Calculated properties

- β-tin monosulfide (Cmcm, no. 63): HSE06 calculated band gap 0.67 eV [experimental value: SnS (α, herzenbergite): band gap = 1.1 eV (bulk)]
- ordered Ge0.125Si0.875 (P-43m, no. 215): an optimally tuned hybrid with spin-orbit coupling calculated band gap 0.92 eV
- Ti6O2N (P-31m): r2SCAN calculated band gap 0.00 eV
- CdBeGe2P4 (I-4, no. 82): HSE06 calculated band gap 1.74 eV
- InCdPS (Pmn21, no. 31): G0W0 with spin-orbit coupling calculated band gap 1.58 eV
- Na2W2O7 (sodium ditungstate) (P-1, no. 2): HSE06 calculated band gap 4.90 eV
- Zr3SnO8 (P1): r2SCAN calculated band gap 4.06 eV
- wurtzite magnesium telluride (P63mc, no. 186): an optimally tuned hybrid with spin-orbit coupling calculated band gap 3.92 eV [experimental value: band gap = 3.49 eV (β, wurtzite, direct)]